Calculated properties

- Li4Mn4PAs3 (space group Amm2): PBE total magnetic moment per atom 0.53 μB per atom
- HfZrNbN3 (space group P21/m): revTPSS N(E) within ~0.4 eV of EF 0.331 states/eV per atom
- SnBi2Se4 (space group Fmmm): LDA (remark: doubtful: it includes the strain energy of another functional's geometry) energy relative to the I-4m2 ordering 34.95 meV atom⁻¹
- AuCuSn2 (space group P-3m1): PET-OMat-S (machine-learned potential) volume 21.6 Å³ per atom
- CoNi3Si4 (space group Pm): PBEsol volume 11.7 Å³ per atom
- AgAu2Sn (space group R3m): r2SCAN+D3(BJ) (remark: doubtful: it includes the strain energy of another functional's geometry) enthalpy of formation -0.01 eV atom⁻¹
- L10 NiFe (space group P4/mmm), biaxially strained by -1% in the (001) plane: PBEsol frequency of the lowest Γ-point optical mode (negative values denote imaginary frequencies) 211.7 cm^-1
- Sr2Pd2In (space group C2/c), +1.6% axial strain in the [001] direction: r2SCAN+rVV10 N(E) within ~0.2 eV of EF 0.378 states/eV per atom, E(ε) − E(0) 1.170 meV atom⁻¹, applied uniaxial stress (σ > 0 for tension) 0.960 GPa